DFT results

| compound | space group | method | remark | result |
|---|---|---|---|---|
| SrMgAuSi2 | I-4m2 | HSE06 | - | calculated band gap 0.00 eV |
| PbMg2H6 | P4/mmm | vdW-DF-C09 | doubtful | mean electron effective mass 0.40 electron masses |